Calculated properties

We ran r2SCAN meta-GGA on InP (P63mc) (wurtzite structure, in tension along [0001], other stresses relaxed) and found that its length of the most stretched In–P bond at 0% tensile strain is 2.564 Å, its length of the most stretched In–P bond at 1% tensile strain is 2.576 Å, its length of the most stretched In–P bond at 2.5% tensile strain is 2.597 Å, its length of the most stretched In–P bond at 5% tensile strain is 2.636 Å, its length of the most stretched In–P bond at 7.5% tensile strain is 2.684 Å and its length of the most stretched In–P bond at 10% tensile strain is 2.740 Å.